Calculated properties

HfZn (Pm-3m); r²SCAN; net magnetic moment μ: 0.00 Bohr magnetons per atom
orthorhombic calcium ferrate(IV); GGA-PBE; net magnetic moment μ: 0.68 Bohr magnetons per atom